First-principles data

formula  symmetry  case  functional  GGA-PBEsol bandgap E_g [eV]  experiment
B2O3  Fdd2  compare: structure  DFT (PBEsol)  5.63  B2O3 (amorphous): optical gap = 7.2 eV
Ir2Os2Ni  I4/mmm  compare: elements  DFT (PBEsol)  0.00  -
HfNiGe  Pnma  compare: structure  DFT (PBEsol)  0.00  -
AlMgLa  Imma  compare: mixture  DFT (PBEsol)  0.00  -
Ag2Cs3O4  Cmcm  compare: mixture  DFT (PBEsol)  0.42  -
In2PtY  Cmcm  compare: elements  DFT (PBEsol)  0.00  -
Al3Ni2Sc  P6/mmm  compare: mixture  DFT (PBEsol)  0.00  -
Ta2Hf2Sr2O11  P-1  compare: mixture  DFT (PBEsol)  3.44  -